Simulation summary

## gaseous BaH2, name: barium dihydride
ωB97X-D3(BJ) results
Ba Hirshfeld charge: 0.75 e
Hirshfeld (stockholder) charge of each H atom: -0.38 e

## gaseous BaMe⁻, singlet, anion of: methylbarium
ωB97X-D3(BJ) results
Ba Hirshfeld charge: -0.44 e
Hirshfeld charge of the methyl ligand: -0.56 e

## gaseous BaCl2⁻, doublet, anion of: barium dichloride
ωB97X-D3(BJ) results
Ba Hirshfeld charge: 0.07 e
Hirshfeld (stockholder) charge of each Cl atom: -0.54 e
Hirshfeld N<sub>α</sub> − N<sub>β</sub> for the Ba atom: 0.98
Hirshfeld spin population per Cl atom: 0.01

## gaseous BaMe, name: methylbarium
ωB97X-D3(BJ) results
Ba Hirshfeld charge: 0.46 e
Hirshfeld charge of the methyl ligand: -0.46 e
Hirshfeld N<sub>α</sub> − N<sub>β</sub> for the Ba atom: 0.97
Hirshfeld spin population on the methyl ligand: 0.03

## gaseous BaCl2⁺, doublet, cation of: barium dichloride
ωB97X-D3(BJ) results
Ba Hirshfeld charge: 1.24 e
Hirshfeld (stockholder) charge of each Cl atom: -0.12 e
Hirshfeld N<sub>α</sub> − N<sub>β</sub> for the Ba atom: 0.01
Hirshfeld spin population per Cl atom: 0.50